Calculated properties

With r2SCAN, we obtain for AgZn$_{6}$Ga$_{5}$ in Pmmm, No. 47 a ΔH$_{f}$ of 0.07 eV atom⁻¹.
Calculations on Rb$_{2}$LaNpO$_{6}$ in Fm-3m, No. 225 with r2SCAN yield a ΔH$_{f}$ of -2.83 eV atom⁻¹.